| Compound | Space group | Theory | ΔEf [eV/atom] |
|---|---|---|---|
| Ni2NbSi2 | I4/mmm, No. 139 | DFT-PBEsol | -0.66 |